DFT results

compound & symmetry & functional & result \\
\hline
tetragonal Cr2 O6 Os1 & P4_2/mnm, No. 136 & r²SCAN+rVV10 & crystal density 7.24 g cm⁻³; cohesive energy 5.59 eV/atom; DOS at the Fermi level 0.438 per eV per atom \\
monoclinic B7 Ba2 N3 O8 & C2, No. 5 & DFT (r2SCAN) & G-modulus 34 GPa; Young's modulus 89 GPa \\
orthorhombic Os1 Zr3 & Cmcm, No. 63 & DFT (r2SCAN) & mean atomic volume 21 Å³/atom \\
Mn2FeGaC & P4/mmm & DFT-PBE & theoretical bandgap 0.0 eV \\
orthorhombic Be1 F4 Pb1 & Cmcm, No. 63 & HSE06+D3 & net magnetic moment μ 0.0 Bohr magnetons per atom \\
Se2S & C2 & r²SCAN+rVV10 & crystal density 4.04 g cm⁻³; energy above the convex hull of competing phases 35 meV per atom; cohesive energy 2.79 eV/atom \\
monoclinic Ba1 Mn1 O5 P1 & C2/m, No. 12 & r²SCAN+U & net magnetic moment μ 0.0 Bohr magnetons per atom \\
orthorhombic Gd1 La1 Rh1 Te3 & Cmcm, No. 63 & DFT (r2SCAN) & G-modulus 18 GPa; Young's modulus 48 GPa \\